Computed values

Within r2SCAN meta-GGA, In10S14Sn (Pm) is found to have an occupation n_5s per In atom of 1.0, a DOS-weighted average of E − E_VBM over occupied In 5s states of -5.73 eV, an occupation n_5p per In atom of 1.5, an occupation n_5s per Sn atom of 1.8, a DOS-weighted average of E − E_VBM over occupied Sn 5s states of -5.33 eV and an occupation n_5p per Sn atom of 1.6.

Within r2SCAN+rVV10, Ge2NiRhSr2 (Ibam) is found to have an occupation n_3d per Ni atom of 8.9, a normalized first moment of the occupied Ni 3d projected density of states about EF of -2.15 eV, an occupation n_4d per Rh atom of 8.4, a normalized first moment of the occupied Rh 4d projected density of states about EF of -3.00 eV, an occupation n_4s per Ge atom of 1.6 and a normalized first moment of the occupied Ge 4s projected density of states about EF of -8.82 eV.

Ti5AgGa3 (P63/mcm) was studied in r2SCAN meta-GGA, where its occupation n_4p per Ga atom equals 2.7 and its normalized first moment of the occupied Ga 4p projected density of states about EF equals -2.42 eV.

Li3MnTi2Se6 (P-1) was studied in r2SCAN meta-GGA, where its occupation n_3d per Mn atom equals 5.3, its DOS-weighted average of E − E_VBM over occupied Mn 3d states equals -3.18 eV, its occupation n_3d per Ti atom equals 2.6, its DOS-weighted average of E − E_VBM over occupied Ti 3d states equals -2.71 eV, its occupation n_4p per Se atom equals 4.9 and its DOS-weighted average of E − E_VBM over occupied Se 4p states equals -3.13 eV.

C8H8N4O2 (P-1) was studied in r2SCAN+rVV10, where its occupation n_2p per C atom equals 2.6, its DOS-weighted average of E − E_VBM over occupied C 2p states equals -5.41 eV, its occupation n_1s per H atom equals 0.6, its DOS-weighted average of E − E_VBM over occupied H 1s states equals -7.02 eV, its occupation n_2p per O atom equals 4.7 and its DOS-weighted average of E − E_VBM over occupied O 2p states equals -4.86 eV.

Within r2SCAN meta-GGA, Ce3IS8Si2 (C2/c) is found to have an occupation n_5p per I atom of 5.3 and a DOS-weighted average of E − E_VBM over occupied I 5p states of -2.06 eV.

Within r2SCAN meta-GGA, Ag6Ba2GaMg (R-3m) is found to have an occupation n_5p per Ba atom of 6.0, a normalized first moment of the occupied Ba 5p projected density of states about EF of -14.46 eV, an occupation n_4d per Ag atom of 9.9, a normalized first moment of the occupied Ag 4d projected density of states about EF of -5.03 eV, an occupation n_4s per Ga atom of 1.5 and a normalized first moment of the occupied Ga 4s projected density of states about EF of -6.68 eV.

Within r2SCAN meta-GGA, Co2GaNi (Cmcm) is found to have an occupation n_4p per Ga atom of 2.7 and a normalized first moment of the occupied Ga 4p projected density of states about EF of -4.17 eV.

CrHfSb4 (Cm) was studied in r2SCAN meta-GGA, where its occupation n_5d per Hf atom equals 3.3, its normalized first moment of the occupied Hf 5d projected density of states about EF equals -2.44 eV, its occupation n_3d per Cr atom equals 5.0, its normalized first moment of the occupied Cr 3d projected density of states about EF equals -2.08 eV, its occupation n_5s per Sb atom equals 1.7 and its normalized first moment of the occupied Sb 5s projected density of states about EF equals -9.32 eV.

Within r2SCAN meta-GGA, BeF6LuRb (P21/m) is found to have an occupation n_2p per F atom of 5.6 and a DOS-weighted average of E − E_VBM over occupied F 2p states of -1.96 eV.

Ga4La2PdRh3 (P-4m2) was studied in r2SCAN meta-GGA, where its occupation n_5d per La atom equals 2.0, its normalized first moment of the occupied La 5d projected density of states about EF equals -2.73 eV, its occupation n_4f per La atom equals 0.2, its normalized first moment of the occupied La 4f projected density of states about EF equals -1.87 eV, its occupation n_4d per Rh atom equals 8.4 and its normalized first moment of the occupied Rh 4d projected density of states about EF equals -2.51 eV.

Within r2SCAN meta-GGA, GeIr2Ni8 (C2/m) is found to have an occupation n_3d per Ni atom of 8.8, a normalized first moment of the occupied Ni 3d projected density of states about EF of -2.15 eV, an occupation n_5d per Ir atom of 8.0, a normalized first moment of the occupied Ir 5d projected density of states about EF of -3.75 eV, an occupation n_4s per Ge atom of 1.5 and a normalized first moment of the occupied Ge 4s projected density of states about EF of -10.06 eV.

Within r2SCAN meta-GGA, Nb6Ru5V (Cmmm) is found to have an occupation n_4d per Nb atom of 4.1, a normalized first moment of the occupied Nb 4d projected density of states about EF of -3.25 eV, an occupation n_3d per V atom of 4.0, a normalized first moment of the occupied V 3d projected density of states about EF of -1.72 eV, an occupation n_4d per Ru atom of 7.2 and a normalized first moment of the occupied Ru 4d projected density of states about EF of -3.54 eV.

Within r2SCAN+rVV10, HgO8Tc2Y (P-3m1) is found to have an occupation n_2p per O atom of 4.7 and a normalized first moment of the occupied O 2p projected density of states about EF of -5.30 eV.

CMn3Sn (Pm-3m) was studied in r2SCAN meta-GGA, where its occupation n_2p per C atom equals 3.7 and its normalized first moment of the occupied C 2p projected density of states about EF equals -4.38 eV.

Nb5Pd4Si4 (I4/m) was studied in r2SCAN meta-GGA, where its occupation n_4d per Nb atom equals 4.3, its normalized first moment of the occupied Nb 4d projected density of states about EF equals -2.34 eV, its occupation n_4d per Pd atom equals 9.2, its normalized first moment of the occupied Pd 4d projected density of states about EF equals -3.89 eV, its occupation n_3p per Si atom equals 2.9 and its normalized first moment of the occupied Si 3p projected density of states about EF equals -3.79 eV.

InNiSe3Zr (Cmcm) was studied in r2SCAN meta-GGA, where its occupation n_3d per Ni atom equals 8.8, its normalized first moment of the occupied Ni 3d projected density of states about EF equals -1.94 eV, its occupation n_5s per In atom equals 1.8, its normalized first moment of the occupied In 5s projected density of states about EF equals -3.65 eV, its occupation n_5p per In atom equals 1.0 and its occupation n_4d per Zr atom equals 2.9.

C2In2NbTi3 (P3m1) was studied in r2SCAN meta-GGA, where its occupation n_3d per Ti atom equals 2.8, its normalized first moment of the occupied Ti 3d projected density of states about EF equals -2.27 eV, its occupation n_4d per Nb atom equals 4.1, its normalized first moment of the occupied Nb 4d projected density of states about EF equals -2.73 eV, its occupation n_5s per In atom equals 1.1 and its normalized first moment of the occupied In 5s projected density of states about EF equals -5.52 eV.

Co3GaLa3 (Cmcm) was studied in r2SCAN meta-GGA, where its occupation n_4s per Ga atom equals 1.2, its normalized first moment of the occupied Ga 4s projected density of states about EF equals -6.68 eV, its occupation n_4p per Ga atom equals 2.4 and its normalized first moment of the occupied Ga 4p projected density of states about EF equals -2.29 eV.

Within r2SCAN meta-GGA, As2IrZr6 (P-62m) is found to have an occupation n_4d per Zr atom of 3.1, a normalized first moment of the occupied Zr 4d projected density of states about EF of -1.91 eV, an occupation n_5d per Ir atom of 7.8, a normalized first moment of the occupied Ir 5d projected density of states about EF of -3.48 eV, an occupation n_4s per As atom of 1.5 and a normalized first moment of the occupied As 4s projected density of states about EF of -11.62 eV.

La2MnS5Y (Cmc21) was studied in r2SCAN meta-GGA, where its occupation n_3p per S atom equals 4.7 and its normalized first moment of the occupied S 3p projected density of states about EF equals -4.63 eV.

Within r2SCAN meta-GGA, As4CuRh3Sr2 (P-4m2) is found to have an occupation n_4d per Rh atom of 8.4, a normalized first moment of the occupied Rh 4d projected density of states about EF of -2.64 eV, an occupation n_3d per Cu atom of 9.8, a normalized first moment of the occupied Cu 3d projected density of states about EF of -3.10 eV, an occupation n_4s per As atom of 1.7 and a normalized first moment of the occupied As 4s projected density of states about EF of -11.62 eV.

F5SbZn (Cc) was studied in r2SCAN meta-GGA, where its occupation n_3d per Zn atom equals 9.9, its DOS-weighted average of E − E_VBM over occupied Zn 3d states equals -4.06 eV, its occupation n_5s per Sb atom equals 1.6, its DOS-weighted average of E − E_VBM over occupied Sb 5s states equals -5.05 eV, its occupation n_5p per Sb atom equals 1.1 and its DOS-weighted average of E − E_VBM over occupied Sb 5p states equals -3.91 eV.

GePdTi (Pnma) was studied in r2SCAN meta-GGA, where its occupation n_3d per Ti atom equals 2.9, its normalized first moment of the occupied Ti 3d projected density of states about EF equals -1.78 eV, its occupation n_4d per Pd atom equals 9.2, its normalized first moment of the occupied Pd 4d projected density of states about EF equals -3.93 eV, its occupation n_4s per Ge atom equals 1.4 and its normalized first moment of the occupied Ge 4s projected density of states about EF equals -9.45 eV.